{"formula": "BaLuO6Br", "sg": "P312, #149", "case": "at 6 GPa", "xc": "GGA-PBEsol", "frequency of the lowest Γ-point optical mode (negative values denote imaginary frequencies) [cm-1]": -68.63}
{"formula": "Ti2W3C5", "sg": "Amm2", "xc": "GGA-PBEsol", "frequency of the lowest Γ-point optical mode (negative values denote imaginary frequencies) [cm-1]": 120.5}
{"formula": "ordered Ba0.5Ca0.5AgAs", "sg": "P-3m1, #164", "case": "-1% biaxial strain in the (11-20) plane", "xc": "BEEF-vdW", "frequency of the lowest Γ-point optical mode (negative values denote imaginary frequencies) [cm-1]": 35.28}
{"formula": "CoPt2Sn", "sg": "P4/mmm", "xc": "HSE", "remark": "not the ground state; doubtful: the run may have ended in a false, metastable or unconverged electronic or spin state", "frequency of the lowest Γ-point optical mode (negative values denote imaginary frequencies) [cm-1]": 68.11}